Simulation summary

r²SCAN+SOC gives a (110)-oriented LaN2 surface (Fm-3m, #225) (4.1 Å film) a surface energy of -1.89 J/m2. r2SCAN predicts that the (010) surface of In4AlN5 (Cm) (5.1 Å film) has a surface energy of 1.68 J/m2. HSE06 gives a (001)-oriented ScPd4As2 surface (P42/mnm, #136) (10.0 Å film) (remark: doubtful: it includes the strain energy of another functional's geometry) a surface energy of 1.16 J/m2. PBEsol predicts that a (110)-oriented HfIrSn surface (F-43m, #216) (4.5 Å film) has a surface energy of 1.72 J/m2.